Calculated properties

formula & system & theory & remark & result \\
\hline
a-InGaZnO$_4$ (cooling rate 3 K/ps) & In atom (bonded to 6 O; 3.40 Å from the defect) at an O vacancy holding two H (charge +2; as one H on metal and a hydroxyl; the missing O was bonded to 3 Ga; nearest metals Ga at 1.6 Å, Ga at 2.1 Å, Ga at 2.7 Å, Ga at 2.9 Å and In at 3.4 Å) & DFT-r2SCAN & not checked against measurements; a learned potential made the glass; includes a lasting rearrangement of the glass; without the cell's charged background, about 0.2 eV higher per unit of positive charge; with the core hole its sign may differ & initial-state In 1s binding-energy shift (relative to its element's mean in the defect-free film) -0.08 eV; initial-state In 1s binding-energy shift (relative to the same atom without the defect) 0.18 eV \\
α-cristobalite SiO2(101) with 4.9 single silanols per nm² & C atom (bonded to 3 H and C; 1.6 Å above the adsorbate-free surface's top heavy atom; one of 2 alike) of intact adsorbed GaEt3, coverage 0.61 per nm² & r²SCAN ΔSCF on r²SCAN+rVV10 geometries & its lab check passed, but had no case like this & core-level C 1s binding energy (from the vacuum level of the adsorbate-free surface, calibrated to one measured line) 289.38 eV \\